Calculations on a Zn atom (bonded to 3 O; to 4 O without the defect; 1.71 Å from the defect) at an O vacancy (charge 0; the missing O was bonded to 1 In and 2 Zn; nearest metals In at 1.7 Å, Zn at 1.7 Å, Zn at 2.6 Å, In at 3.5 Å and In at 3.6 Å) in amorphous indium zinc oxide with an atomic In:Zn ratio of 5:1 with LAK on r²SCAN geometries (remark: such values missed their lab check; a learned potential made the glass) yield a ⁶⁷Zn quadrupolar coupling constant C_Q of 18.3 MHz. Calculations on Sc in an interstitial position in Si (charge 0, spin 3/2, about Td symmetry, nucleus: Si with 4 Si at 2.35 to 2.36 Å, 5.96 Å from the atom with the most spin, mean of 12 alike) with PBEsol on HSE06 geometries (remark: the ground state is unsure; sensitive to the k-mesh) yield a spin-up minus spin-down electron count in the atom's Voronoi cell of 0.011 electrons. Calculations on P on O's site in α-Al2O3 [R-3c] (net spin 0 μB at charge +3 and 1 μB at charge +2, in a metastable form at charge +2) with DD-r²SCAN (remark: it has rearranged away from the named sites; one charge is never the lowest (negative U)) yield a (+3/+2) charge transition level above the VBM of 5.71 eV and a (+3/+2) charge transition level below the CBM of 4.44 eV. With r²SCAN, we obtain for an O atom (neighbours Ga at 1.83 Å (which has 4 O), Zn at 1.95 Å (4 O), Zn at 1.98 Å (4 O); 2.85 Å from the defect) at an O vacancy holding one H (charge -1; as H on metal; the missing O was bonded to 1 In, 2 Ga and 1 Zn; nearest metals Zn at 1.5 Å, Ga at 1.8 Å, Ga at 2.1 Å, Zn at 2.6 Å and In at 3.6 Å) in amorphous oxide with a metal composition of In:Ga:Zn = 2:3:1 (remark: not checked against measurements; a learned potential made the glass; metals trap two of the electrons, and in HSE06 such forms are almost never as stable as charge +1; without the cell's charged background, about 0.2 eV higher per unit of positive charge; with the core hole its sign may differ) an initial-state O 1s core-level shift (CLS) from the mean O binding energy in the defect-free film of -0.34 eV and a change in the atom's initial-state O 1s binding energy on introducing the defect of -0.96 eV. With ωB97M-V//r²SCAN+rVV10, we obtain for PH3 adsorbed on dried amorphous SiO2, with strained, exposed Si and 1.4 free OH per nm² (1.45 nm² cell) (remark: not checked against measurements; one patch of a glass that a learned potential made; the slab has a lower form) a molecular E_ads, negative for exothermic adsorption of -0.55 eV. With PBEsol (partly with r²SCAN force constants) + T-matrix and Boltzmann transport, we obtain for a substitutional La impurity at the C site in 3C-SiC [F-43m] (off-centre La configuration, q = +3, n_def = 1 × 10^20 cm^-3, phonon–electron scattering omitted) (remark: the same calculation in r2SCAN missed its lab check on dopants that give free carriers; from a small supercell, whose images affect the defect strongly) a mean phonon-defect scattering rate at 2 THz (mass perturbation only) of 2.2 ns⁻¹, a mean phonon-defect scattering rate at 3 THz (mass perturbation only) of 23 ns⁻¹, a mean phonon-defect scattering rate at 4 THz (mass perturbation only) of 270 ns⁻¹, a mean phonon-defect scattering rate at 6 THz (mass perturbation only) of 170 ns⁻¹, a mean phonon-defect scattering rate at 8 THz (mass perturbation only) of 71 ns⁻¹ and a mean phonon-defect scattering rate at 12 THz (mass perturbation only) of 90 ns⁻¹. With harmonic transition-state theory on rev-vdW-DF2, we obtain for the reaction IrCp(CO)2* + O* → Ir(CO)2* + cyclo[CH(O)CHCHCHCH]* on Ir(211) (remark: this method missed its lab check on barriers; a pose with a barely broken bond is lower; a much lower path may exist; only an estimate, as no saddle converged) a log10 of the forward rate constant in s⁻¹ at 200 °C, per site at unit coverages of -13.6, a log10 of the forward rate constant in s⁻¹ at 300 °C, per site at unit coverages of -9.0 and a log10 of the forward rate constant in s⁻¹ at 400 °C, per site at unit coverages of -5.7. Calculations on NH3 adsorbed on Ru(0001), with a full layer of H in fcc hollows (coverage 0.99 per nm², intact) with r²SCAN+rVV10 yield a slab deformation energy of 0.25 eV, an adsorbate distortion energy of 0.01 eV, an E_int between the deformed adsorbate and surface of -0.66 eV, a non-local van der Waals contribution to the adsorption energy of -0.18 eV, a ZPE change on adsorption of 0.12 eV and a highest-frequency harmonic mode of the adsorbate of 3567 1/cm. Calculations on the gas-phase reaction Pt(MeCp)Me3 + SiH4 → Pt(MeCp)HMe2 + SiH3Me with PBE0-D3(BJ) (remark: not checked against measurements; oxidative addition wasn't searched) yield an enthalpy of activation at 298 K (one step, relative to separated reactants) of 148.7 kJ mol⁻¹ and an activation entropy at 298 K and 1 bar for a single step, relative to separated reactants of -158 J/(mol K). With r²SCAN+rVV10//rev-vdW-DF2, we obtain for the reaction CHC* + O* → C2* + OH* on Mo(111) (remark: the same calculation in rev-vdW-DF2 missed its lab check) a transition-state energy relative to the separately adsorbed reactants of 0.94 eV. With r²SCAN+rVV10, we obtain for clean c-TaN(100) substrate, distorted, after TiBr4 adsorption (associative (non-dissociative) adsorption at 0.65 nm⁻²) (remark: the thin slab distorts; the surface is metastable, as it has a lower form) a slab deformation energy of 1.37 eV, an adsorbate distortion energy of 3.32 eV, an E_int between the deformed adsorbate and surface of -9.99 eV, a non-local van der Waals contribution to the adsorption energy of -0.87 eV, a ZPE change on adsorption of 0.02 eV and a highest-frequency harmonic mode of the adsorbate of 272 1/cm. Calculations on the gas-phase electron-impact dissociative ionization e + IrCl(CO)3 → Ir(CO)3⁺ + Cl + 2e with CCSD(T)//ωB97X-D3(BJ) (remark: not checked against measurements) yield a thermochemical threshold at 0 K of 11.61 eV.